Computed values

The band of the Mo-S stretch of S bonded to Ge and Mo (one mode per cell) at the reacting site after the step S-H* + MoO2Cl2 → S-MoO2Cl* + HCl on Ge(100)-(2×1) with coadsorbed SH and H (one pair per dimer, all SH along one edge of the dimer row) (in-plane cell area of 1.3 nm²) was studied in GGA-PBEsol (remark: the product may have lower forms), where its mean length of the bonds involved in the stretch equals 2.257 angstrom.
B on Si's site next to Mg on Si's site in 4H-SiC (P63mc) (4H polytype, charge -2, spin 1/2, on the quasi-cubic site of Si and the quasi-cubic site of Si, about C1 symmetry, nucleus: Si with 4 C at 1.87 to 1.90 Å, 1.87 Å from the atom with the most spin) was studied in DD-PBE0 on HSE06 geometries (remark: the isotropic part lacks core polarization), where its isotropic hyperfine constant a(²⁹Si) equals 29.2 MHz and its A_dip(²⁹Si) (A∥ = A_iso + 2A_dip) equals 0.63 MHz.
V on Al's site in α-Al2O3 (R-3c) (charge +2) was studied in r²SCAN, where its distance of the vanadium atom from its nominal lattice position equals 0.01 angstrom.
A surface O atom (bonded to 2 Hf, and to Hf of the adsorbate; 2.2 Å below the adsorbate-free surface's top heavy atom) beside the adsorbed product of the step O-H* + O-Hf(NMe2)3* → (O)2Hf(NMe2)2* + HNMe2 (earlier: Hf(NMe2)4 binds at O-H and loses NMe2 as HNMe2) on a-HfO2 (6.7 OH/nm²) (adsorbed at an areal density of 0.84/nm²) was studied in r2SCAN on r2SCAN+rVV10 geometries (remark: one small patch, and a learned potential made the glass; the product may have lower forms), where its ground-state q_Bader(O) equals -1.28 e and its final-state Bader charge of O, including the core-hole charge equals -0.77 e.